As measured, unstrained AlLaO3 (amorphous) has a band gap of 5.6 eV. DFT-PBE predicts that cubic AlLaO$_3$ (space group Pm$\bar{3}$m, cubic) (+3% uniaxial strain parallel to [001]) has a calculated E$_g$ of 3.01 eV.
DFT (LDA) gives CaMoTe2Cl (space group I-4m2) a calculated E$_g$ of 0.00 eV.